strontium selenate [No. 88], (001)-oriented surface, 12.1 Å thin film / MACE-MPA-0 (machine-learned potential) / surface energy: 0.43 J/m²
Zr<sub>2</sub>TaC<sub>2</sub>N [No. 156], (11-20)-oriented surface, 9.7 Å thin film / r2SCAN+SOC / density of states within about 0.2 eV of the Fermi level: 0.342 states/eV per atom